Simulation summary

With r2SCAN+rVV10, we obtain for BiY3Ba8Sb4O24 in Pm-3m a formation energy of -2.85 eV per atom.
With r²SCAN, we obtain for the (001) surface of NbTi4N4 in I4/m an adsorption energy of whole NH3 in r2SCAN of -0.85 eV.
Calculations on B-site ordered inverse spinel Fe2NiO4 in P4122 with r2SCAN+U+rVV10 yield a magnetic moment of 0.29 μB per atom. Experiment gives Fe2NiO4 (inverse spinel, Fd-3m) a saturation moment per atom of 0.329 μB (0 K).
Calculations on ZnTi2N in Cmcm (compare: mixture) with RPBE against the same mixture relaxed again yield an energy in RPBE above the mixture of its competing phases of -19 meV per atom.
Calculations on In2Pt5Pd5 in C2/m with r²SCAN yield a formation energy of -0.32 eV per atom.
With r²SCAN, we obtain for a neutral O vacancy in Cu2InO4 in C2/m (O-rich) a formation energy of 0.73 eV.
Calculations on ordered W0.5Mo0.5O2 in Cmmm with r2SCAN+U yield a shear modulus of 100 GPa and a Young's modulus of 261 GPa.
Calculations on Ti5O in C2/c with r²SCAN yield a density of 4.75 g/cm³, an energy above competing phases of 12 meV/atom, a cohesive energy of 5.39 eV/atom and a states at Fermi level of 0.64 per eV per atom.